Simulation summary

clean Cu(111), methoxo(methyl)bis(methylcyclopentadienyl)hafnium adsorbed on a full inhibitor layer of pyridine (bound by pyridine → C5H4N* + ½ H2; 4.7 per nm²), less one molecule per cell,, surface cell area 1.48 nm² by transition-state theory on r2SCAN+rVV10 (remark: not checked against measurements; with estimated vibrations) → Arrhenius parameter Ea of molecular desorption at 250 °C 0.89 eV, log10(A_des / s⁻¹) for molecular desorption at 250 °C 18.8, log10(k_des/s⁻¹) for molecular desorption at 150 °C 8.1, log10(k_des/s⁻¹) for molecular desorption at 250 °C 10.2, log10(k_des/s⁻¹) for molecular desorption at 350 °C 11.5
amorphous SiO2 with 4.1 OH/nm², H2 adsorbed on a full inhibitor layer of methanesulfonic acid (bound by MeSO3H + OH* → CH3SO3* + H2O; 3.4 per nm²), surface cell area 1.45 nm² by transition-state theory on rev-vdW-DF2//r2SCAN+rVV10 (remark: r2SCAN+rVV10 missed its lab check on layers' densities and losses; one patch of a glass that a learned potential made; the slab has a lower form) → Arrhenius parameter Ea of molecular desorption at 250 °C 0.02 eV, log10(k_des/s⁻¹) for molecular desorption at 150 °C 12.6, log10(k_des/s⁻¹) for molecular desorption at 250 °C 12.6, log10(k_des/s⁻¹) for molecular desorption at 350 °C 12.7, log10(k_des/s⁻¹) for molecular desorption at 450 °C 12.7
amorphous HfO2 with 6.7 OH/nm², FC6H4NH2 adsorbed, surface cell area 1.19 nm² by transition-state theory on r2SCAN+rVV10 (remark: not checked against measurements; one patch of a glass that a learned potential made) → Arrhenius parameter Ea of molecular desorption at 250 °C 1.29 eV, log10(A_des / s⁻¹) for molecular desorption at 250 °C 18.4, log10(k_des/s⁻¹) for molecular desorption at 150 °C 3.0, log10(k_des/s⁻¹) for molecular desorption at 250 °C 6.0, log10(k_des/s⁻¹) for molecular desorption at 350 °C 7.9, log10(k_des/s⁻¹) for molecular desorption at 450 °C 9.4
clean Mo(110), benzoic acid adsorbed, surface cell area 1.12 nm² by transition-state theory on r2SCAN+rVV10 → Arrhenius parameter Ea of molecular desorption at 250 °C 4.30 eV, log10(A_des / s⁻¹) for molecular desorption at 250 °C 19.9, log10(k_des/s⁻¹) for molecular desorption at 150 °C -31.4, log10(k_des/s⁻¹) for molecular desorption at 250 °C -21.6, log10(k_des/s⁻¹) for molecular desorption at 350 °C -14.9, log10(k_des/s⁻¹) for molecular desorption at 450 °C -10.2
amorphous TiO2 with 4.1 OH/nm², tetrakis(tert-butoxo)hafnium adsorbed, surface cell area 1.46 nm² by transition-state theory on rev-vdW-DF2//r2SCAN+rVV10 (remark: not checked against measurements; crowded by its periodic images; one patch of a glass that a learned potential made) → Arrhenius parameter Ea of molecular desorption at 250 °C 1.90 eV, log10(k_des/s⁻¹) for molecular desorption at 150 °C -0.7, log10(k_des/s⁻¹) for molecular desorption at 250 °C 3.7, log10(k_des/s⁻¹) for molecular desorption at 350 °C 6.6, log10(k_des/s⁻¹) for molecular desorption at 450 °C 8.7
pristine (100) surface of TiN, MoCl5 adsorbed on a full inhibitor layer of aniline (bound by aniline → C6H6N* + ½ H2; 4.5 per nm²), surface cell area 1.78 nm² by transition-state theory on r2SCAN+rVV10 (remark: not checked against measurements; it binds more strongly between the inhibitors; its electronic state is in doubt; the adsorbed precursor is ionized, so this holds only at about one per cell; with estimated vibrations) → Arrhenius parameter Ea of molecular desorption at 400 °C 1.07 eV, log10(A_des / s⁻¹) for molecular desorption at 400 °C 16.8, log10(k_des/s⁻¹) for molecular desorption at 250 °C 6.5, log10(k_des/s⁻¹) for molecular desorption at 400 °C 8.8, log10(k_des/s⁻¹) for molecular desorption at 550 °C 10.3
Si(100)-(2×1), with one H on each dimer atom, bis(ethylcyclopentadienyl)ruthenium adsorbed on a full inhibitor layer of butylphosphonic acid (bound by BuPO3H2 + H* → PC4H10O3* + H2; 5.1 per nm²), less one molecule per cell,, 1.18 nm² cell by transition-state theory on HSE06-D3(BJ)//r2SCAN+rVV10 (remark: not checked against measurements; with estimated vibrations) → Arrhenius parameter Ea of molecular desorption at 250 °C 0.64 eV, log10(k_des/s⁻¹) for molecular desorption at 150 °C 10.7, log10(k_des/s⁻¹) for molecular desorption at 250 °C 12.1, log10(k_des/s⁻¹) for molecular desorption at 350 °C 13.1
bare Ru(0001), (1-ethyl-1,4-cyclohexadiene)(ethylbenzene)ruthenium adsorbed on a full inhibitor layer of trimethoxy(propyl)silane (bound by Si(nPr)(OMe)3 → SiC6H15O3* + ½ H2; 1.9 per nm²), 1.57 nm² cell by transition-state theory on optB88-vdW//r2SCAN+rVV10 (remark: not checked against measurements; with estimated vibrations) → Arrhenius parameter Ea of molecular desorption at 250 °C 0.94 eV, log10(k_des/s⁻¹) for molecular desorption at 150 °C 7.8, log10(k_des/s⁻¹) for molecular desorption at 250 °C 10.0, log10(k_des/s⁻¹) for molecular desorption at 350 °C 11.5
clean W(110), (cyclopentadienyl)tris(dimethylamido)hafnium adsorbed on a full inhibitor layer of butanethiol (bound by BuSH → C4H9* + S* + ½ H2; 2.7 per nm²), less one molecule per cell,, surface cell area 1.48 nm² by transition-state theory on rev-vdW-DF2//r2SCAN+rVV10 (remark: not checked against measurements; with estimated vibrations) → Arrhenius parameter Ea of molecular desorption at 250 °C 1.20 eV, log10(k_des/s⁻¹) for molecular desorption at 150 °C 9.7, log10(k_des/s⁻¹) for molecular desorption at 250 °C 12.5
amorphous Ta2O5 with 4.7 OH/nm², bis(ethylcyclopentadienyl)ruthenium adsorbed on a full inhibitor layer of acetic acid (bound by AcOH + OH* → C2H3O2* + H2O; 3.9 per nm²), surface cell area 1.27 nm² by transition-state theory on rev-vdW-DF2//r2SCAN+rVV10 (remark: not checked against measurements; one patch of a glass that a learned potential made; the slab has a lower form; with estimated vibrations) → Arrhenius parameter Ea of molecular desorption at 250 °C 0.60 eV, log10(k_des/s⁻¹) for molecular desorption at 150 °C 11.1, log10(k_des/s⁻¹) for molecular desorption at 250 °C 12.5
amorphous Si3N4 with 4.3 NH2 and 4.3 NH per nm², WOCl4 adsorbed, 1.16 nm² cell by transition-state theory on optB88-vdW//r2SCAN+rVV10 (remark: not checked against measurements; includes a surface proton's move; one patch of a glass that a learned potential made; the slab has a lower form) → Arrhenius parameter Ea of molecular desorption at 250 °C 1.88 eV, log10(k_des/s⁻¹) for molecular desorption at 150 °C -3.9, log10(k_des/s⁻¹) for molecular desorption at 250 °C 0.4, log10(k_des/s⁻¹) for molecular desorption at 350 °C 3.3, log10(k_des/s⁻¹) for molecular desorption at 450 °C 5.4
amorphous Al2O3 with 7.2 OH per nm², trimethylaluminium adsorbed on a full inhibitor layer of (dimethylamino)trimethylsilane (bound by SiMe3(NMe2) + H* → SiC3H9* + C2H7N; 2.7 per nm²), less one molecule per cell,, 1.11 nm² cell by transition-state theory on optB88-vdW//r2SCAN+rVV10 (remark: not checked against measurements; one patch of a glass that a learned potential made; the slab has a lower form; with estimated vibrations) → Arrhenius parameter Ea of molecular desorption at 250 °C 1.81 eV, log10(k_des/s⁻¹) for molecular desorption at 150 °C -2.6, log10(k_des/s⁻¹) for molecular desorption at 250 °C 1.5, log10(k_des/s⁻¹) for molecular desorption at 350 °C 4.3
clean Pt(111), acetylacetone (enol) adsorbed, surface cell area 1.07 nm² by transition-state theory on r2SCAN+rVV10 (remark: its electronic state is in doubt) → Arrhenius parameter Ea of molecular desorption at 250 °C 1.48 eV, log10(A_des / s⁻¹) for molecular desorption at 250 °C 19.4, log10(k_des/s⁻¹) for molecular desorption at 150 °C 1.7, log10(k_des/s⁻¹) for molecular desorption at 250 °C 5.1, log10(k_des/s⁻¹) for molecular desorption at 350 °C 7.4, log10(k_des/s⁻¹) for molecular desorption at 450 °C 9.0
monoclinic ZrO2(-111), hydroxylated (4.5 bridging OH per nm²), tetrakis(ethylmethylamido)hafnium adsorbed, surface cell area 1.33 nm² by transition-state theory on r2SCAN+rVV10 (remark: not checked against measurements; includes a rearrangement of the surface) → Arrhenius parameter Ea of molecular desorption at 250 °C 2.16 eV, log10(A_des / s⁻¹) for molecular desorption at 250 °C 24.8, log10(k_des/s⁻¹) for molecular desorption at 150 °C -1.0, log10(k_des/s⁻¹) for molecular desorption at 250 °C 3.9, log10(k_des/s⁻¹) for molecular desorption at 350 °C 7.3, log10(k_des/s⁻¹) for molecular desorption at 450 °C 9.7